## Rb3Mn4F12 [Im-3m]
r2SCAN+U results
magnetization: 0.77 T
spin polarisation at the Fermi level: 100 %